First-principles data

[HSE06 hybrid DFT] As dangling bond (backed by two Ga and one As) with added OH near the interface of Al2O3 on As-terminated GaAs(001), bottom As-terminated (001) GaAs/Al₂O₃ interface #2, site 1.2 Å into GaAs (remark: one site in one model; the site was built around H, so may be tight; a lower structure may be missing; the passivant also bonds to other atoms; not checked against measurements): energy released on binding a free OH radical, EF at the VBM of GaAs = 3.34 eV
[HISS] a Ge dangling bond (backed by two Si and one Ge) with added OH near the interface of SiO2 on relaxed Si0.25Ge0.75(001), 0.9 Å into the Si0.25Ge0.75 from interface 1 (remark: one site in one model; the site was built around H, so may be tight; a lower structure may be missing; not checked against measurements): OH binding energy (positive = bound) vs. the free radical, charge state 0 before and after = 3.93 eV, energy released on binding a free OH radical, EF at the VBM of Si₀.₂₅Ge₀.₇₅ = 3.93 eV, Eb relative to an isolated OH radical (positive if bound), EF at midgap of Si₀.₂₅Ge₀.₇₅ = 3.87 eV, binding energy (positive if bound) relative to a free OH radical, Fermi level at the CBM of Si₀.₂₅Ge₀.₇₅ = 3.32 eV
[HSE06 hybrid DFT] a Ge dangling bond (backed by three O) with added OH near the interface of GeO2 on Ge(001), 3.6 Å into the amorphous GeO2 from interface 2 (remark: one site in one model; the site was built around H, so may be tight; a lower structure may be missing; not checked against measurements): ΔEb (positive if bound) relative to a free OH radical for EF = E_VBM(Ge) = 4.26 eV, OH-radical binding energy, positive if bound, Fermi level at the conduction-band bottom of Ge = 4.24 eV